First-principles data

Ce₂UNpN₆ in #14 by r²SCAN -> average net Bader charge per Ce atom 1.98 e, average net Bader charge per U atom 2.49 e, average net Bader charge per Np atom 2.33 e, average net Bader charge per N atom -1.46 e
Sc6BiAs2P3 in C2/m by r²SCAN -> heat of formation -1.5 eV/atom
Zr₆In₂Al in #189 by r²SCAN -> Drude plasma energy ħΩ_p 3.59 eV, square root of the mean-square Fermi velocity 3.45 ×10⁵ m/s, product of electrical resistivity ρ and carrier mean free path λ 13.9 ×10⁻¹⁶ Ω m², minimum unscreened plasma frequency 1.66 eV, plasma frequency along the direction where it is highest 5.76 eV, electrical resistivity times electron mean free path (ρ·λ) for transport along the best axis 5.71 ×10⁻¹⁶ Ω m²
YZrMn17 in P1 by r²SCAN -> Y 4d PDOS per atom integrated over occupied states 2.4, band center ε_4d − EF of occupied Y states -2.11 eV, Zr 4d PDOS per atom integrated over occupied states 3.2, band center ε_4d − EF of occupied Zr states -1.75 eV, Mn 3d PDOS per atom integrated over occupied states 5.6, band center ε_3d − EF of occupied Mn states -3.27 eV
CsNaMgTe2 in C2/m by r2SCAN+rVV10 -> Cs 5p PDOS per atom integrated over occupied states 6.0, DOS-weighted average of E − E_VBM over occupied Cs 5p states -8.28 eV, Te 5s PDOS per atom integrated over occupied states 1.8, DOS-weighted average of E − E_VBM over occupied Te 5s states -9.68 eV, Te 5p PDOS per atom integrated over occupied states 5.3, DOS-weighted average of E − E_VBM over occupied Te 5p states -1.07 eV
NaNiF₄ in #14 by r2SCAN+U -> electron density-of-states effective mass 15 m0, effective conduction band density of states (300 K) 1.4e+21 cm^-3, energy separation to the next conduction band of the same spin 0.00 eV, E_CBM(opposite spin) − E_CBM 1.38 eV, hole eff. mass 4.9 m0, density-of-states mass md* for holes 4.8 m0
K₂GeOS₂ in #12 by r2SCAN+rVV10 -> mean Bader basin volume V_Bader of K 21.9 Å^3, mean Bader basin volume V_Bader of Ge 11.3 Å^3, mean Bader basin volume V_Bader of O 19.9 Å^3, mean Bader basin volume V_Bader of S 36.6 Å^3
ordered W₀.₅Mo₀.₅Te₂ in #187 by r2SCAN+rVV10 shifted to the HSE06 gap -> calculated excess of the optical onset over the energy gap 0.21 eV, direct optical absorption onset E_onset at 10 μm⁻¹ 1.55 eV, direct optical absorption coefficient α at λ = 589 nm 28 per μm, ideal solar cell efficiency η (thickness L = 0.5 μm, direct absorption) 28.1 %
Sc₇Pd₂Se₂ in #44 by r²SCAN -> single-crystal elastic constant C11 130 GPa, single-crystal elastic constant C12 68.8 GPa, single-crystal elastic constant C13 63.5 GPa, single-crystal elastic constant C22 149 GPa, single-crystal elastic constant C23 57.5 GPa, single-crystal elastic constant C33 114 GPa
Ca₂HfS₄ in #65 by r²SCAN -> Hf 5d PDOS per atom integrated over occupied states 2.5, S 3p PDOS per atom integrated over occupied states 5.1, DOS-weighted average of E − E_VBM over occupied S 3p states -1.83 eV
K₂Li₂CeS₄ in #12 by r²SCAN -> mean Bader basin volume V_Bader of K 22.1 Å^3, mean Bader basin volume V_Bader of Li 3.5 Å^3, mean Bader basin volume V_Bader of Ce 18.5 Å^3, mean Bader basin volume V_Bader of S 35.6 Å^3
Rb₃La₂InS₆ in #12 by r2SCAN + spin-orbit coupling -> VB spin splitting 0.00 meV, valence-band spin-splitting strength αv 0.00 eV Å, spin-splitting energy ΔE (CB) 0.00 meV, conduction band spin splitting parameter αc 0.00 eV Å
CsGdAuTe₃ in #63 by r2SCAN+rVV10 -> net magnetic moment μ 0.0 μ_B/atom
Sr₂Pt₆GaGe in #12 by r²SCAN -> ε2 at 3 eV excluding the intraband (Drude) term 15, ε2 at 5 eV excluding the intraband (Drude) term 4.6
K₃HSe₂O₈ in #15 by r2SCAN + spin-orbit coupling -> VB spin splitting 0.00 meV, valence-band spin-splitting strength αv 0.00 eV Å, spin-splitting energy ΔE (CB) 0.00 meV, conduction band spin splitting parameter αc 0.00 eV Å
Cs₂Rb₃BaCl₆ in #12 by r2SCAN+rVV10 -> dNN(Ba–Cl) 3.15 Å, dNN(Rb–Cl) 3.21 Å, dNN(Cs–Cl) 3.41 Å
Rb₂TiCl₄F₂ in #12 by HSE -> calculated band-gap energy 3.5 eV
MnPd₆Al in #123 by r²SCAN -> σ_abs/V for a small spherical nanoparticle in water at λ = 400–700 nm 15 μm²/μm³, σ_abs/V for a small spherical nanoparticle in water at λ = 700–1350 nm 5.3 μm²/μm³
ordered NiPSe₁.₅S₁.₅ in #1 by r2SCAN+rVV10 -> largest spin magnetic moment in an atom-centered sphere 1.35 μ_B
Ho₃GaS₆ in #36 by r²SCAN -> electric field gradient Vzz at Ga -2.73 ×10²¹ V/m², EFG asymmetry parameter η at the Ga site 0.90, absolute value of eQV_zz/h at the gallium nucleus 11.3 MHz, highest Ga NQR frequency 6.38 MHz
SrCa₄Al₅Sn in #187 by r²SCAN -> (ρλ)_max (worst transport axis) 36.1 ×10⁻¹⁶ Ω m²
TlUCl₆ in #12 by r2SCAN+rVV10 shifted to the HSE06 gap -> long-wavelength refractive index 1.89, electronic contribution to the dielectric constant 3.58, real refractive index (589 nm) 1.94, optical birefringence (λ → ∞) 0.024, 589 nm birefringence 0.026, V-number 25
BaAgIn₂Ge in #107 by r²SCAN -> electric field gradient Vzz at Ba 4.91 ×10²¹ V/m², EFG asymmetry parameter η at the Ba site 0.00, absolute value of eQV_zz/h at the barium nucleus 28.0 MHz, highest Ba NQR frequency 14.0 MHz, electric field gradient Vzz at Ag -5.01 ×10²¹ V/m², EFG asymmetry parameter η at the Ag site 0.00
PbAl₂Si₂O₈ feldspar by r²SCAN -> electron density-of-states effective mass 1.1 m0, effective conduction band density of states (300 K) 3e+19 cm^-3, energy difference between the first and second conduction bands 0.06 eV, hole eff. mass 11 m0, density-of-states mass md* for holes 10 m0, 300 K effective density of valence-band states NV 8.3e+20 cm^-3